Compound  Space group  System  Theory  Result
ordered CdSe$_{0.5}$Te$_{0.5}$  P-4m2, no. 115  +3% [100] uniaxial strain  LDA  hole mass (harmonic mean over directions) 0.129 m_e; energy relative to the unstrained cell 3.695 meV/atom; uniaxial stress, positive in tension 1.300 GPa
Ru$_3$ZnSi$_2$  P4/mmm, no. 123  at p = 9 GPa  SOGGA11  theoretical band gap 0.00 eV
TiMn$_4$Al  F-43m, no. 216  -  vdW-DF-cx  volume 12.0 Å³/atom
AgCuZnSnTe4  Aem2  -  PET-OMAD-S (machine-learned potential)  shear modulus (Hill average) 14.94 GPa; Young's modulus (Hill average) 40.50 GPa; highest zone-centre vibration of the computed cell 191.5 cm⁻¹; energy relative to the I-4 order 19.40 meV/atom; Poisson's ratio (Hill average) 0.355; longitudinal speed of sound in a polycrystal 3.318 km/s
Li2BaAsP  I4mm  -  SCAN+rVV10  theoretical smallest direct gap 0.729 eV
Ba$_2$SnTe$_3$  C2/c, no. 15  at p = 1.5 GPa  r2SCAN  theoretical smallest direct gap 1.945 eV
Ca3RuFe2O9  P4/mmm  on the lattice of Sr3RuFe2O9  r2SCAN  magnetic moment 0.73 μB/atom
Pd3Au2Al  Cmmm  -1% biaxial strain in the (001) plane  r2SCAN  longest distance from Pd to its first shell of neighbours 3.222 Å; strain normal to the (001) plane 1.593 %